First-principles data

We ran HSE06 on the (110) surface of MoRuAl (I4mm) (10.4 Å film) and found that its theoretical band gap is 0.00 eV.
When the (010) Cd2CaCs2S4 surface (C2/m) (d_slab = 8.4 Å) is calculated with r2SCAN, the conduction band minimum below the vacuum level is 2.36 eV.
We ran PBEsol on neutral antisite indium on the phosphorus sublattice (next to 4 In) in GaIn5P2As4 (P3m1) (36-atom host supercell, chemical potentials taken from the elemental phases) (remark: doubtful) and found that its formation energy is 2.23 eV.
We ran HSE06 on ScGa4InN6 (Pmm2) and found that its theoretical density is 5.791 g/cm3, its nearest-neighbor distance averaged over all atoms is 1.974 Å, its a is 3.272 Å, its b-axis length is 9.863 Å, its unit-cell edge length c is 4.644 Å and its average distance from Ga to its 4 nearest neighbors is 1.962 Å.
We ran r2SCAN on the (100) Zr2HfN surface (Cmc21) (d_slab = 6.4 Å) and found that its N(E) within ~0.2 eV of EF is 0.834 states/eV per atom.
We ran r2SCAN on NiCoHf2Si4 (Pm) and found that its cell volume per atom is 13.7 Å³/atom.
We ran HSE12s on the (10-10) surface of ScHf2Rh4Zn (R-3m) (6.4 Å film) (remark: doubtful: it includes the strain energy of another functional's geometry) and found that its specific surface energy is 2.04 J m⁻².
We ran PBEsol+D3 on antimony incorporated on the cadmium sublattice (site 1 of 2) in Zn3Hg3Cd2S8 (P-4) (on 1 of 4 sublattice sites) and found that its theoretical largest energy gap near the Fermi level is 0.661 eV and its theoretical HOMO-LUMO gap is 0.000 eV.